First-principles data

## BaPbO3(001) covered by LaOF(100)
r2SCAN+rVV10 results
ideal work of separation: 1.50 J/m²
d_min (film–substrate): 2.20 Å
interfacial dipole shift: -0.88 eV